Relaxed structures from a DFT study of gaseous BH(iPr)2; name: diisopropylborane

They can include metastable forms and fragments. An ion may have rearranged or come apart. Learned potentials proposed many of the starting structures.

The neutral form of BH(iPr)2 (1 B, 6 C and 15 H atoms, singlet), relaxed in ωB97X-D3(BJ):
22
pbc="F F F"
B 0.26 0.185 -0.35
H 0.924 0.658 -1.244
C -1.403 2.203 -0.457
C -1.2 0.721 -0.128
C -2.056 -0.175 -1.053
H -2.458 2.504 -0.342
H -0.798 2.85 0.199
H -1.104 2.417 -1.496
H -1.524 0.525 0.911
H -3.123 0.092 -0.974
H -1.96 -1.244 -0.801
H -1.766 -0.051 -2.11
C 1.871 -1.868 -0.177
C 0.89 -0.94 0.546
C 1.599 -0.152 1.672
H 1.375 -2.437 -0.98
H 2.688 -1.289 -0.64
H 2.327 -2.597 0.515
H 0.092 -1.543 1.018
H 0.899 0.486 2.235
H 2.073 -0.842 2.39
H 2.394 0.496 1.266

The cation of BH(iPr)2 (1 B, 6 C and 15 H atoms, charge +1, doublet), relaxed in ωB97X-D3(BJ):
22
pbc="F F F"
B 0.277 0.197 -0.372
H 0.918 0.665 -1.252
C -1.372 1.929 -0.04
C -1.319 0.403 -0.184
C -1.823 -0.184 -1.508
H -2.443 2.201 0.007
H -0.909 2.283 0.893
H -0.924 2.453 -0.896
H -1.768 -0.1 0.679
H -2.916 -0.016 -1.528
H -1.665 -1.271 -1.577
H -1.384 0.31 -2.386
C 1.409 -1.904 -0.004
C 0.842 -0.734 0.811
C 1.869 0.215 1.446
H 0.624 -2.499 -0.494
H 2.147 -1.581 -0.753
H 1.921 -2.571 0.714
H 0.108 -1.079 1.548
H 1.398 1.076 1.945
H 2.394 -0.365 2.226
H 2.617 0.573 0.725

The neutral form of B(iPr)2 (1 B, 6 C and 14 H atoms, doublet), relaxed in ωB97X-D3(BJ):
21
pbc="F F F"
B 0.437 0.109 0.273
C -0.917 0.599 2.466
C -0.915 0.536 0.934
C -1.256 1.912 0.317
H -1.9 0.918 2.852
H -0.161 1.315 2.826
H -0.682 -0.381 2.911
H -1.698 -0.177 0.602
H -2.232 2.266 0.686
H -0.503 2.667 0.594
H -1.307 1.873 -0.783
C 0.455 -2.11 -0.817
C 0.643 -0.603 -1.105
C 1.983 -0.334 -1.8
H 0.527 -2.691 -1.752
H 1.236 -2.484 -0.135
H -0.524 -2.328 -0.361
H -0.181 -0.291 -1.778
H 2.054 -0.881 -2.756
H 2.12 0.738 -2.013
H 2.823 -0.653 -1.162

The cation of B(iPr)2 (1 B, 6 C and 14 H atoms, charge +1, singlet), relaxed in ωB97X-D3(BJ):
21
pbc="F F F"
B -0.393 -0.1 -0.242
C -0.522 0.475 2.171
C -1.18 0.648 0.773
C -1.348 2.134 0.357
H -1.16 0.97 2.917
H 0.47 0.949 2.203
H -0.422 -0.582 2.459
H -2.178 0.159 0.781
H -1.981 2.635 1.104
H -0.378 2.652 0.333
H -1.833 2.241 -0.625
C 0.539 -2.341 -0.858
C 0.435 -0.838 -1.232
C 1.818 -0.144 -1.369
H 1.111 -2.856 -1.644
H 1.073 -2.476 0.094
H -0.447 -2.823 -0.785
H -0.114 -0.741 -2.194
H 2.385 -0.656 -2.16
H 1.73 0.917 -1.648
H 2.394 -0.22 -0.435

The anion of B(iPr)2 (1 B, 6 C and 14 H atoms, charge -1, singlet), relaxed in ωB97X-D3(BJ):
21
pbc="F F F"
B -0.036 0.835 0.031
C -0.045 -0.319 -2.2
C -0.917 -0.101 -0.95
C -2.282 0.467 -1.35
H 0.915 -0.803 -1.95
H 0.19 0.65 -2.676
H -0.556 -0.952 -2.951
H -1.082 -1.106 -0.492
H -2.153 1.455 -1.823
H -2.92 0.623 -0.463
H -2.827 -0.197 -2.053
C 2.238 0.558 1.389
C 0.926 -0.093 0.943
C 0.079 -0.478 2.17
H 2.857 0.835 0.518
H 2.84 -0.108 2.042
H 2.026 1.493 1.935
H 1.175 -1.043 0.41
H -0.236 0.428 2.716
H -0.837 -1.023 1.881
H 0.645 -1.12 2.873
